Simulation summary

PBEsol predicts that intergranular diffusion of rhenium along the Σ5(210)[001] symmetrical tilt boundary of bcc molybdenum (remark: the same calculation in r2SCAN missed its lab check; may depend on the cell's width) has a ΔE for moving the solute from its most stable bulk Mo site to the segregation site (negative = downhill) of -0.31 eV.